According to PBEsol, SbGaO2S (P4mm) has a bulk elastic modulus of 107 GPa. According to mBEEF, Ag7Sn (Fm-3m) (remark: doubtful) has an electronic DOS in a window of about ±0.4 eV centered on the Fermi energy of 0.276 states/eV per atom. At the r2SCAN level, silver substituting for palladium (AgPd) (site 2 of 3) in Y2Pd4CuGa3 (C222) (1 in 12) shows an electronic DOS in a window of about ±0.4 eV centered on the Fermi energy of 0.508 states/eV per atom. At the PBEsol level, VMo2Mn3 (P4/mmm) shows a V/N of 12.4 Å³ per atom. According to r2SCAN, a neutral gallium vacancy (VGa) (site 4 of 5) in InGa5P2As4 (Cm) (36-atom cell) has an avg. 1NN radial relaxation around the defect (+ outward, − inward) of -0.117 Å and a largest atomic shift in the host crystal of 0.173 Å. At the r2SCAN level, a neutral Hg-on-Zn antisite in Hg3ZnS2Se2 (Cmm2) (32-atom cell, from the pure elements) shows a defect formation energy of 1.34 eV. At the HSE06 level, the (110) surface of Y3ScAg2 (P4/mmm) (7.5 Å film) shows an E_vac − EF of 3.08 eV. According to r2SCAN, a (001) slab of SrAgBi (P4/nmm) (7.5 Å film) has an average distance from each atom to its closest neighbor of 3.137 Å, an extent of the slab's atomic coordinates along the surface normal of 4.393 Å and a shortest interatomic distance of 3.067 Å. According to PBEsol+SOC, Si substituting for Ge in PuGe3 (Pm-3m) (16.7% Si) (remark: not the ground state) has an electronic DOS in a window of about ±0.4 eV centered on the Fermi energy of 1.218 states/eV per atom, a total spin magnetic moment of the cell of 7.775 μB, a highest spin magnetic moment among all atomic sites of 3.967 μB and a magnitude of the largest atomic orbital magnetic moment of 1.915 μB. According to r2SCAN, the (111) surface of Rb2PdI6 (Fm-3m) (6.4 Å film) has a valence band maximum below the vacuum level of 5.78 eV. At the PBEsol level, Ca substituting for Mg (site 3 of 3) in Mg9In4 (I4/m) (1 in 27) shows a ΔE_sub of -0.31 eV. According to HSE06, a (010) slab of PbCdSn2Te4 (C2/m) (11.1 Å film) (remark: doubtful: it includes the strain energy of another functional's geometry) has a surface energy per unit area of 0.24 J m-2. According to LDA, antimony substituting for phosphorus (SbP) (site 1 of 3) in AlB4P3As2 (R3m) (1 in 12) has a computed largest eigenvalue gap in the neighborhood of the Fermi level of 0.342 eV and a computed E_gap (HOMO-LUMO) of 0.342 eV. According to PBEsol, a neutral calcium vacancy (VCa) in Ca2AgCu4As3 (P-4m2) (30-atom cell) has an electronic DOS in a window of about ±0.4 eV centered on the Fermi energy of 0.314 states/eV per atom. According to PBEsol, Hf4C2SiGe (P-6m2) (remark: without LO-TO splitting) has an ω_max(Γ) of 599 1/cm. At the vdW-DF-C09 level, a (001) slab of ZnVO3 (P-1) (15.0 Å film) (remark: doubtful: it includes the strain energy of another functional's geometry) shows a surface energy per unit area of 0.67 J m-2.